DFT results

amorphous phase of In-Ga-Zn-O with 5:1:3 cation stoichiometry, O atom (bonded to 1 In, 2 Ga and 1 Zn; 2.63 Å from the defect) at an O vacancy holding one H (charge +1; as H on metal; the missing O was bonded to 3 In and 1 Zn; nearest metals Zn at 1.8 Å, In at 2.2 Å, In at 2.3 Å, In at 2.5 Å and In at 3.6 Å) by HSE06 on r2SCAN geometries (remark: such values missed their lab check; a learned potential made the glass) => ¹⁷O quadrupolar coupling constant C_Q 2.89 MHz
amorphous phase of In-Ga-Zn-O with 2:1:1 cation stoichiometry, O atom (bonded to 2 In and 1 Ga at 1.82 to 2.13 Å), quenched structure 3, no defects by r2SCAN with semicore states (remark: such values missed their lab check; a learned potential made the glass) => ¹⁷O quadrupolar coupling constant C_Q 6.17 MHz
amorphous indium gallium oxide with an atomic In:Ga ratio of 1:1, O atom (bonded to 3 In; 3.14 Å from the defect) at an O vacancy (charge 0; the missing O was bonded to 3 Ga; nearest metals Ga at 1.5 Å, Ga at 1.7 Å, Ga at 2.5 Å, In at 3.0 Å and Ga at 3.3 Å) by LAK on r2SCAN geometries (remark: such values missed their lab check; a learned potential made the glass) => ¹⁷O quadrupolar coupling constant C_Q 3.82 MHz
underdense amorphous InGaZnO4 of density 5.24 g/cm³, O atom (bonded to 2 In and 1 Ga; 3.82 Å from the defect) at interstitial H (charge -1; as a hydroxyl; nearest metals Zn at 2.3 Å, Zn at 2.6 Å, In at 2.9 Å, In at 3.0 Å and In at 3.3 Å) by HSE06 on r2SCAN geometries (remark: such values missed their lab check; a learned potential made the glass; metals trap two of the electrons, and in HSE06 such forms are almost never as stable as charge +1) => ¹⁷O quadrupolar coupling constant C_Q 4.49 MHz
amorphous In2O3, O atom (bonded to 3 In; 2.70 Å from the defect) at interstitial H (charge +1; as a hydroxyl; nearest metals In at 2.6 Å, In at 2.6 Å, In at 2.9 Å, In at 3.0 Å and In at 3.2 Å) by LAK on r2SCAN geometries (remark: such values missed their lab check; a learned potential made the glass) => ¹⁷O quadrupolar coupling constant C_Q 4.03 MHz
amorphous indium gallium oxide with an atomic In:Ga ratio of 1:2, O atom (bonded to 2 In and 1 Ga; 2.38 Å from the defect) at interstitial H (charge -1; as H on metal; nearest metals In at 1.8 Å, In at 2.0 Å, Ga at 2.8 Å, In at 3.0 Å and In at 3.6 Å) by HSE06 on r2SCAN geometries (remark: such values missed their lab check; a learned potential made the glass; usually not the lowest form at this charge; includes a lasting rearrangement of the glass) => ¹⁷O quadrupolar coupling constant C_Q 6.88 MHz
amorphous phase of In-Ga-Zn-O with 3:1:2 cation stoichiometry, O atom (bonded to 3 In at 2.05 to 2.08 Å), quenched structure 2, no defects by r²SCAN (remark: such values missed their lab check; a learned potential made the glass) => ¹⁷O quadrupolar coupling constant C_Q 4.41 MHz, asymmetry parameter η of the electric field gradient tensor 0.38
amorphous In-Ga oxide (In:Ga = 2:1), O atom (bonded to 2 In and 1 Ga; 1.59 Å from the defect) at an O vacancy holding two H (charge +2; as one H on metal and a hydroxyl; the missing O was bonded to 4 In; nearest metals In at 2.1 Å, In at 2.2 Å, In at 2.3 Å, In at 2.6 Å and In at 3.6 Å) by HSE06 on r2SCAN geometries (remark: such values missed their lab check; a learned potential made the glass) => ¹⁷O quadrupolar coupling constant C_Q -3.09 MHz
amorphous indium zinc oxide with an atomic In:Zn ratio of 1:1, O atom (bonded to 1 In and 3 Zn at 2.01 to 2.30 Å), quenched structure 2, no defects by HSE06 on r2SCAN geometries (remark: such values missed their lab check; a learned potential made the glass) => ¹⁷O quadrupolar coupling constant C_Q 3.24 MHz
amorphous gallium zinc oxide with an atomic Ga:Zn ratio of 2:1, O atom (bonded to 2 Ga and 1 Zn at 1.81 to 1.99 Å) (the 3rd highest in coupling of 3 such), quenched structure 1, no defects by LAK on r2SCAN geometries (remark: such values missed their lab check; a learned potential made the glass) => ¹⁷O quadrupolar coupling constant C_Q 5.08 MHz
amorphous Ga2O3, O atom (bonded to 3 Ga at 1.81 to 1.90 Å), defect-free, quenched sample 4 by LAK on r2SCAN geometries (remark: such values missed their lab check; a learned potential made the glass) => ¹⁷O quadrupolar coupling constant C_Q 4.85 MHz
amorphous phase of In-Ga-Zn-O with 1:2:1 cation stoichiometry, O atom (bonded to 4 In; 3.27 Å from the defect) at an O vacancy (charge 0; the missing O was bonded to 1 In, 2 Ga and 1 Zn; nearest metals Ga at 1.6 Å, In at 1.7 Å, Ga at 2.5 Å, Zn at 2.6 Å and In at 3.8 Å) by LAK on r2SCAN geometries (remark: such values missed their lab check; a learned potential made the glass) => ¹⁷O quadrupolar coupling constant C_Q -1.54 MHz
amorphous phase of In-Ga-Zn-O with 1:3:2 cation stoichiometry, O atom (bonded to 3 Ga; 2.58 Å from the defect) at interstitial H (charge -1; as H on metal; nearest metals Zn at 1.6 Å, Ga at 1.8 Å, Zn at 2.8 Å, Zn at 2.9 Å and Ga at 2.9 Å) by HSE06 on r2SCAN geometries (remark: such values missed their lab check; a learned potential made the glass; usually not the lowest form at this charge) => ¹⁷O quadrupolar coupling constant C_Q 6.25 MHz
amorphous phase of In-Ga-Zn-O with 3:1:1 cation stoichiometry, O atom (neighbours In at 2.09 Å (which has 5 O), In at 2.17 Å (5 O), In at 2.19 Å (5 O); 2.44 Å from the defect) at an O vacancy (charge +2; the missing O was bonded to 4 In; nearest metals In at 2.3 Å, In at 2.4 Å, In at 2.5 Å, In at 2.6 Å and In at 3.6 Å) by LAK on r2SCAN geometries (remark: such values missed their lab check; a learned potential made the glass) => ¹⁷O quadrupolar coupling constant C_Q 6.33 MHz, asymmetry parameter η of the electric field gradient tensor 0.14
amorphous In-Ga oxide (In:Ga = 3:1), O atom (bonded to 3 In; 2.40 Å from the defect) at interstitial H (charge -1; as a hydroxyl; nearest metals In at 2.6 Å, Ga at 2.6 Å, In at 2.8 Å, In at 2.8 Å and In at 3.1 Å) by LAK on r2SCAN geometries (remark: such values missed their lab check; a learned potential made the glass; it may ionize in a larger cell; metals trap two of the electrons, and in HSE06 such forms are almost never as stable as charge +1; includes a lasting rearrangement of the glass) => ¹⁷O quadrupolar coupling constant C_Q 4.04 MHz
amorphous phase of In-Ga-Zn-O with 4:2:3 cation stoichiometry, O atom (bonded to 1 In and 3 Zn at 1.99 to 2.11 Å), quenched structure 6, no defects by HSE06 on r2SCAN geometries (remark: such values missed their lab check; a learned potential made the glass) => ¹⁷O quadrupolar coupling constant C_Q 1.79 MHz
amorphous indium zinc oxide with an atomic In:Zn ratio of 1:3, O atom (bonded to 1 In and 3 Zn at 1.91 to 2.22 Å), quenched structure 3, no defects by r2SCAN with semicore states (remark: such values missed their lab check; a learned potential made the glass) => ¹⁷O quadrupolar coupling constant C_Q 1.30 MHz
amorphous phase of In-Ga-Zn-O with 1:3:6 cation stoichiometry, O atom (bonded to 4 Zn; 3.04 Å from the defect) at an O vacancy (charge 0; the missing O was bonded to 1 In, 2 Ga and 1 Zn; nearest metals Ga at 1.6 Å, Ga at 1.7 Å, Zn at 1.8 Å, In at 2.8 Å and Ga at 3.2 Å) by r²SCAN (remark: such values missed their lab check; a learned potential made the glass) => ¹⁷O quadrupolar coupling constant C_Q -1.26 MHz, asymmetry parameter η of the electric field gradient tensor 0.30
amorphous indium zinc oxide with an atomic In:Zn ratio of 5:1, O atom (bonded to 3 In and 1 Zn at 2.06 to 2.16 Å), quenched structure 1, no defects by r²SCAN (remark: such values missed their lab check; a learned potential made the glass) => ¹⁷O quadrupolar coupling constant C_Q -1.97 MHz, asymmetry parameter η of the electric field gradient tensor 0.73
amorphous phase of In-Ga-Zn-O with 1:4:1 cation stoichiometry, O atom (bonded to 2 Ga and 1 Zn; 3.78 Å from the defect) at an O vacancy (charge +2; the missing O was bonded to 1 In and 2 Ga; nearest metals Ga at 2.1 Å, Ga at 2.3 Å, Ga at 2.5 Å, In at 2.9 Å and Ga at 2.9 Å) by HSE06 on r2SCAN geometries (remark: such values missed their lab check; a learned potential made the glass) => ¹⁷O quadrupolar coupling constant C_Q -5.82 MHz
amorphous phase of In-Ga-Zn-O with 2:1:2 cation stoichiometry, O atom (bonded to 1 In, 1 Ga and 2 Zn; 3.12 Å from the defect) at interstitial H (charge -1; as a hydroxyl; nearest metals Ga at 2.5 Å, Ga at 2.6 Å, Zn at 2.7 Å, Zn at 2.7 Å and Zn at 3.0 Å) by LAK on r2SCAN geometries (remark: such values missed their lab check; a learned potential made the glass; it may ionize in a larger cell; metals trap two of the electrons, and in HSE06 such forms are almost never as stable as charge +1; includes a lasting rearrangement of the glass) => ¹⁷O quadrupolar coupling constant C_Q 1.52 MHz
amorphous phase of In-Ga-Zn-O with 2:1:3 cation stoichiometry, O atom (bonded to 2 In and 2 Zn; 3.24 Å from the defect) at an O vacancy (charge +2; the missing O was bonded to 2 In and 2 Zn; nearest metals Zn at 2.5 Å, Zn at 2.5 Å, In at 2.5 Å, In at 3.0 Å and Zn at 3.1 Å) by HSE06 on r2SCAN geometries (remark: such values missed their lab check; a learned potential made the glass) => ¹⁷O quadrupolar coupling constant C_Q -2.33 MHz
amorphous In-Ga-Zn oxide (In:Ga:Zn = 4:1:1), O atom (bonded to 2 In, 1 Ga and 1 Zn at 2.00 to 2.13 Å), defect-free, quenched sample 4 by r²SCAN (remark: such values missed their lab check; a learned potential made the glass) => ¹⁷O quadrupolar coupling constant C_Q -1.75 MHz, asymmetry parameter η of the electric field gradient tensor 0.49
amorphous In-Zn oxide (In:Zn = 2:1), O atom (bonded to 3 In and 1 Zn; 3.30 Å from the defect) at an O vacancy holding one H (charge +1; as H on metal; the missing O was bonded to 3 In and 1 Zn; nearest metals Zn at 2.2 Å, In at 2.2 Å, In at 2.3 Å, In at 2.3 Å and Zn at 3.4 Å) by LAK on r2SCAN geometries (remark: such values missed their lab check; a learned potential made the glass) => ¹⁷O quadrupolar coupling constant C_Q 2.52 MHz
amorphous phase of In-Ga-Zn-O with 2:3:1 cation stoichiometry, O atom (bonded to 2 In, 1 Ga and 1 Zn; 3.38 Å from the defect) at interstitial H (charge -1; as a hydroxyl; nearest metals Zn at 2.5 Å, Ga at 2.5 Å, Ga at 2.6 Å, Ga at 2.8 Å and Ga at 3.2 Å) by r²SCAN (remark: such values missed their lab check; a learned potential made the glass; metals trap two of the electrons, and in HSE06 such forms are almost never as stable as charge +1) => ¹⁷O quadrupolar coupling constant C_Q -2.40 MHz, asymmetry parameter η of the electric field gradient tensor 0.71
amorphous In-Ga-Zn oxide (In:Ga:Zn = 1:1:4), O atom (bonded to 1 In, 1 Ga and 1 Zn; 3.25 Å from the defect) at interstitial H (charge -1; as a hydroxyl; nearest metals Zn at 2.4 Å, Zn at 2.4 Å, Ga at 3.1 Å, In at 3.4 Å and Ga at 3.4 Å) by LAK on r2SCAN geometries (remark: such values missed their lab check; a learned potential made the glass; metals trap two of the electrons, and in HSE06 such forms are almost never as stable as charge +1) => ¹⁷O quadrupolar coupling constant C_Q 4.41 MHz
amorphous gallium zinc oxide with an atomic Ga:Zn ratio of 1:1, O atom (of a hydroxyl; neighbours Ga at 1.90 Å (which has 3 O), Zn at 1.96 Å (4 O); H at 1.008 Å; 1.01 Å from the defect) at interstitial H (charge -1; as a hydroxyl; nearest metals Ga at 2.2 Å, Ga at 2.4 Å, Zn at 2.4 Å, Zn at 2.6 Å and Zn at 2.7 Å) by r²SCAN (remark: such values missed their lab check; a learned potential made the glass; metals trap two of the electrons, and in HSE06 such forms are almost never as stable as charge +1; includes a lasting rearrangement of the glass) => ¹⁷O quadrupolar coupling constant C_Q 4.49 MHz, asymmetry parameter η of the electric field gradient tensor 0.39
amorphous indium zinc oxide with an atomic In:Zn ratio of 1:5, O atom (bonded to 1 In and 3 Zn; 3.01 Å from the defect) at an O vacancy holding one H (charge +1; as H on metal; the missing O was bonded to 4 Zn; nearest metals Zn at 1.8 Å, Zn at 1.8 Å, Zn at 2.4 Å, Zn at 2.9 Å and Zn at 3.1 Å) by r²SCAN (remark: such values missed their lab check; a learned potential made the glass) => ¹⁷O quadrupolar coupling constant C_Q -2.92 MHz, asymmetry parameter η of the electric field gradient tensor 0.68
amorphous gallium zinc oxide with an atomic Ga:Zn ratio of 1:5, O atom (bonded to 1 Ga and 3 Zn; 3.84 Å from the defect) at interstitial H (charge -1; as a hydroxyl; nearest metals Zn at 2.4 Å, Zn at 2.4 Å, Zn at 2.4 Å, Ga at 2.9 Å and Zn at 2.9 Å) by LAK on r2SCAN geometries (remark: such values missed their lab check; a learned potential made the glass; metals trap two of the electrons, and in HSE06 such forms are almost never as stable as charge +1; the sign means little, as η is near 1) => ¹⁷O quadrupolar coupling constant C_Q -1.66 MHz
amorphous phase of In-Ga-Zn-O with 10:1:1 cation stoichiometry, O atom (bonded to 4 In; 3.06 Å from the defect) at an O vacancy (charge 0; the missing O was bonded to 4 In; nearest metals In at 1.9 Å, In at 2.1 Å, In at 2.3 Å, In at 2.3 Å and In at 3.4 Å) by r²SCAN (remark: such values missed their lab check; a learned potential made the glass) => ¹⁷O quadrupolar coupling constant C_Q 2.10 MHz, asymmetry parameter η of the electric field gradient tensor 0.85
amorphous In-Ga-Zn oxide (In:Ga:Zn = 2:2:1), O atom (bonded to 2 In and 1 Ga at 1.88 to 2.23 Å), defect-free, quenched sample 1 by LAK on r2SCAN geometries (remark: such values missed their lab check; a learned potential made the glass; the sign means little, as η is near 1) => ¹⁷O quadrupolar coupling constant C_Q -4.02 MHz
amorphous indium zinc oxide with an atomic In:Zn ratio of 1:2, O atom (bonded to 1 In and 3 Zn; 3.89 Å from the defect) at an O vacancy (charge +2; the missing O was bonded to 3 In and 2 Zn; nearest metals Zn at 2.2 Å, In at 2.4 Å, In at 2.4 Å, Zn at 2.4 Å and In at 2.6 Å) by LAK on r2SCAN geometries (remark: such values missed their lab check; a learned potential made the glass) => ¹⁷O quadrupolar coupling constant C_Q -2.90 MHz